First-principles data

Crystal; Symmetry; Case; Functional; Heat of formation [eV atom⁻¹]
PbSn₂Ge₃Se₆; -; free-standing 2D crystal; PBE; -0.3
Mg4Zn2S3Te3; Cm; -; r²SCAN; -1.1